Simulation summary

Within DFT (PBE), Ga₁₂La₄Ni (Im3̄m) is found to have an atomic volume of 20.8 Å^3/atom.

Within DFT (PBEsol), alpha-Ga₂O₃ (-1% uniaxial strain along [0001]) is found to have a hole effective mass mh* harmonically averaged over directions of 1.421 m0, an E(ε) − E(0) of 0.927 meV/atom and a uniaxial stress (+ tensile, − compressive) of -2.828 GPa.

Within DFT (PBEsol), O₃TiZn (C2/m) (remark: doubtful) is found to have a me* of 2.65 m0.

Within PBE+D3(BJ), InS (R3m) is found to have a density of 4.640 g/cm^3, a mean nearest-neighbour distance of 2.536 Å, an a-axis lattice constant of 3.887 Å, a c lattice constant of 24.10 Å and a mean bond length between the S site and its 3 nearest neighbours of 2.536 Å. Experiment gives InS (Pnnm) a density of 5.18 g/cm³.

AsBInSb (Pmm2) was studied in DFT (PBE), where its density equals 5.651 g/cm^3, its mean nearest-neighbour distance equals 2.305 Å, its a-axis lattice constant equals 3.379 Å, its unit cell dimension b equals 4.076 Å, its c lattice constant equals 6.877 Å and its mean bond length between the B site and its 4 nearest neighbours equals 2.229 Å.

ordered Sn₀.₅Ge₀.₂₅Si₀.₂₅ (Pmm2) (+3% biaxial strain in the (001) plane, other dimensions held) was studied in DFT (PBEsol), where its E(ε) − E(0) equals 17.61 meV/atom and its avg. in-plane stress (+ = tension) equals 3.323 GPa.

Within MACE-MPA-0 (machine-learned potential), ordered KCl₀.₅Br₀.₅ (R3̄m) (-0.5% biaxial strain in the (0001) plane) is found to have an E(ε) − E(0) of 0.143 meV/atom and an avg. in-plane stress (+ = tension) of -0.132 GPa.

Al₂MgO₄ spinel (Fd3̄m) was studied in DFT-LDA, where its me* equals 0.46 m0.

Within r2SCAN meta-GGA, MgZnO2 (R3m) (-1.5% biaxial strain in the (10-10) plane) is found to have a me* of 0.28 m0.

Within DFT (PBEsol), ordered TiNiGe₀.₅Si₁.₅ (Pm) is found to have a formation enthalpy of -0.49 eV per atom.

Within PET-OMat-S (machine-learned potential), ordered Ta₀.₂Nb₀.₈P (C2/m) is found to have a polycrystalline shear modulus in the Voigt-Reuss-Hill approximation of 49.39 GPa, a modulus of elasticity (Hill average) of 134.4 GPa, a ν (Hill average) of 0.361, a vL (polycrystal) of 5.659 km s⁻¹, a polycrystalline transverse sound velocity of 2.641 km s⁻¹ and a θD from elastic constants of 347.1 K.

Within MACE-MPA-0 (machine-learned potential), AlCa₂O₆Ta (I4/m) is found to have an atomic volume of 11.5 Å^3/atom.

Within r2SCAN meta-GGA, ordered In₀.₂₅Ga₀.₅Al₀.₂₅As (R3m) (on the lattice of InGa2AlP4) is found to have a mean nearest-neighbour distance of 2.396 Å and a mean bond length between the As site and its 4 nearest neighbours of 2.416 Å.

ordered Cd₀.₅Zn₀.₅S (P3m1) (+3% biaxial strain in the (10-10) plane) was studied in HSE06@PBE, where its theoretical VBM–CBM gap equals 2.03 eV.

Within GW (G0W0 from PBE), ordered Sc₀.₅Ga₀.₅N (Pmmn) is found to have a theoretical VBM–CBM gap of 2.61 eV.

Within PET-MAD-S 1.6 (machine-learned potential), BaCdFSb (P4/nmm) is found to have a formation enthalpy of -2.04 eV per atom.

ordered Al₀.₅Ga₀.₅N (P3m1) (-0.5% uniaxial strain along [1-100]) was studied in PBE0@PBE, where its theoretical smallest direct gap equals 4.632 eV.

Within r2SCAN meta-GGA, C₃HfMoTa (P3̄m1) (P-3m1 order with 33% unlike pairs) is found to have an atomic volume of 11.3 Å^3/atom.

Ag2Ga2SeS3 (P1) (+2.4% biaxial strain in the (001) plane) was studied in SevenNet-l3i5 (machine-learned potential) (remark: doubtful), where its E(ε) − E(0) equals 5.886 meV/atom and its avg. in-plane stress (+ = tension) equals 1.655 GPa.

Within DFT (PBEsol), AlAs₂B₃N₂ (P3m1) is found to have an atomic volume of 11.1 Å^3/atom.

MoN₂Zr (P3̄m1) was studied in DFT (PBEsol), where its formation enthalpy equals -1.05 eV per atom.

ordered In₀.₅Ga₀.₅As₀.₅Sb₀.₅ (R3m) (+1% biaxial strain in the (0001) plane) was studied in DFT-LDA, where its a-axis lattice constant equals 4.311 Å, its c lattice constant equals 21.03 Å, its density equals 5.610 g/cm^3, its mean nearest-neighbour distance equals 2.596 Å, its shortest In–X distance (X in the first shell) equals 2.608 Å and its longest In–neighbour distance in the first coordination sphere equals 2.726 Å.

Within PW91, rock-salt NZr (Fm3̄m) is found to have a bulk modulus of 252 GPa. Experimentally, NZr (Fm-3m) has a bulk modulus of 248 GPa.

MoNiW (P3m1) (on the lattice of MoCoNi) was studied in DFT-LDA, where its mean density of states in a window of roughly ±0.2 eV centred on EF equals 0.837 states/eV per atom and its average Fermi velocity equals 4.217 10⁵ m/s.

Within GFN1-xTB (tight binding), Ge₅Sn (C2/m) (+0.5% biaxial strain in the (001) plane) is found to have an atomic volume of 25.6 Å^3/atom.

AlInGa2S6 (R3) was studied in PBE+D3(BJ), where its me* equals 0.11 m0.

ε-Au₃In (+2.4% uniaxial strain along [100], other dimensions held) was studied in DFT (PBEsol), where its mean nearest-neighbour distance equals 2.945 Å, its shortest In–X distance (X in the first shell) equals 2.951 Å and its longest In–neighbour distance in the first coordination sphere equals 2.983 Å.

Within rev-vdW-DF2, β-SeSn (Cmcm) is found to have a polycrystalline shear modulus in the Voigt-Reuss-Hill approximation of 19.17 GPa, a modulus of elasticity (Hill average) of 48.84 GPa, a total energy with respect to the Pnma structure of 4.20 meV/atom and a ν (Hill average) of 0.274. In the lab, SeSn (α, Pnma) shows a shear modulus of 16 GPa, a Young's modulus of 39 GPa and a Poisson's ratio of 0.22.

Within DFT (PBEsol), ordered In₀.₅Al₀.₅P (P4̄m2) (-1.5% biaxial strain in the (001) plane, other dimensions held) is found to have a lowest zone-centre optic mode frequency (negative when imaginary) of 89.44 1/cm and a mean clamped-ion dielectric constant of 9.402.

Al₂CoIr (I4/mmm) was studied in revPBE, where its mean density of states in a window of roughly ±0.2 eV centred on EF equals 0.418 states/eV per atom.

Ni₇Si₄ (P6̄m2) was studied in DFT (PBEsol), where its formation enthalpy equals -0.55 eV per atom.

Within r2SCAN meta-GGA, Al₃Cu₄ (C2/m) (-2% biaxial strain in the (001) plane) is found to have an atomic volume of 12.6 Å^3/atom.